Computed values

When orthorhombic HgCd3Se2Te2 (space group Amm2) is calculated with r²SCAN, the energy at which optical absorption first reaches 10 per micrometre is 2.030 eV, the spectral reflectance at 589 nm is 27.44 %, the real part of the complex refractive index at 589 nm is 3.101, the extinction coefficient κ (λ = 589 nm) is 0.526, the real part of the complex refractive index at 193 nm is 2.062 and the extinction coefficient κ (λ = 193 nm) is 1.806.
We ran GGA-PBEsol on rhombohedral KBrI6 (space group R-3m) and found that its energy at which optical absorption first reaches 10 per micrometre is 1.483 eV, its spectral reflectance at 589 nm is 47.12 %, its real part of the complex refractive index at 589 nm is 3.759, its real part of the complex refractive index at 193 nm is 2.192 and its extinction coefficient κ (λ = 193 nm) is 1.078.